PBE+D3(BJ) predicts that In3GaSe2S2 [P3m1] (+1.5% biaxial strain in the (0001) plane) has a (0001) out-of-plane strain of -1.089 %.
DFT (PBEsol) gives V2Ti4HfN7 [R3m, No. 160] (-0.75% biaxial strain in the (0001) plane) a (0001) out-of-plane strain of 0.625 %.